HSE06 predicts that Hf substituting for Zr in ZrPdNiSn in F-43m (1 in 8) has an electronic density of states near the Fermi level (within about 0.4 eV) of 0.327 states/eV per atom.
r2SCAN predicts that a substitutional Nb impurity at the Ta site (Nb_Ta) in Ta2Sr3O7 in I4/mmm (1 in 4) has an electronic density of states near the Fermi level (within about 0.4 eV) of 0.227 states/eV per atom.
AM05 gives a substitutional Hf impurity at the W site (Hf_W) (site 2 of 7) in W11NbTa4 in P-4m2 (9.09% Hf) an electronic density of states near the Fermi level (within about 0.4 eV) of 0.639 states/eV per atom.
PBEsol gives a neutral Ti-site vacancy (V_Ti) (next to 10 Al and 2 Ti) in Al6Pt2TaTi3 in Imm2 (24-atom cell) (remark: doubtful: the average over energy may be far from the value at the Fermi level itself, and can even change the other way) an electronic density of states near the Fermi level (within about 0.4 eV) of 0.689 states/eV per atom.